| crystal | symmetry | method | result |
|---|---|---|---|
| OsRh3In4 | No. 229 | r2SCAN+rVV10 | volume per atom 16.3 Å^3/atom |
| Cs2HgCd3Te5 | No. 2 | r2SCAN meta-GGA | net spin moment 0.00 Bohr magnetons per atom |
| Rb2NaIn3Te6 | No. 72 | r2SCAN+rVV10 | enthalpy of formation -0.84 eV atom⁻¹ |
| Hf2O | No. 136 | r2SCAN meta-GGA | volume per atom 15.4 Å^3/atom |